La2 O6 V1 Zn1 (space group R-3, No. 148), (11-20) surface, film thickness 5.6 Å | HSE06 | valence band maximum below the vacuum level 5.2 eV
H2 S2 Sr1 (space group P-3m1, No. 164), freestanding sheet, 1 monolayer | r2SCAN+D3(BJ) | valence band maximum below the vacuum level 5.5 eV
MgHg3ZnTe5 (space group R3m), (11-20) surface, 6.8 Å film | WC | valence band maximum below the vacuum level 5.2 eV
Au1 Rb3 Sn4 (space group Pmmn, No. 59), (100) surface, film thickness 10.6 Å | r2SCAN+D3(BJ) | valence band maximum below the vacuum level 3.0 eV
Mg2 Pb2 Se3 Te1 (space group P1, No. 1), (010) surface, film thickness 8.3 Å | LDA | valence band maximum below the vacuum level 5.1 eV
Al2 As3 In1 (space group Pmn21, No. 31), (010) surface, film thickness 12.4 Å | PBEsol+D3 | valence band maximum below the vacuum level 5.0 eV
Ba5Sb4 (space group Cmce), (001) surface, 4.5 Å film | LDA | valence band maximum below the vacuum level 2.3 eV
Ag1 Sc1 Se2 (space group P-3m1, No. 164), (10-10) surface, film thickness 10.0 Å | PBEsol | valence band maximum below the vacuum level 5.2 eV
Cd2 S2 Se3 Zn3 (space group R3m, No. 160), (11-20) surface, film thickness 6.0 Å | r2SCAN+D4 | valence band maximum below the vacuum level 6.0 eV
As1 F1 La1 Rh1 (space group P4/nmm, No. 129), (101) surface, film thickness 7.3 Å | r2SCAN+SOC | valence band maximum below the vacuum level 2.9 eV
KAuCl2 (space group C2/m), (100) surface, 16.3 Å film | r²SCAN | valence band maximum below the vacuum level 6.7 eV
Hg1 K2 Se4 Sn1 (space group I-42m, No. 121), (100) surface, film thickness 12.0 Å | vdW-DF-cx | valence band maximum below the vacuum level 5.7 eV
K2 Ni1 O2 (space group I4/mmm, No. 139), (110) surface, film thickness 5.5 Å | LDA+U | valence band maximum below the vacuum level 4.2 eV
Sr2PbSnO6 (space group P21/c), (010) surface, 11.8 Å film | HISS | valence band maximum below the vacuum level 7.5 eV
YScTe3 (space group P21/m), (010) surface, 4.2 Å film | optPBE-vdW | valence band maximum below the vacuum level 5.8 eV
GaN, (110) film, about 8 Å thick, with Sc for the outermost Ga | HSE06 | valence band maximum below the vacuum level 3.4 eV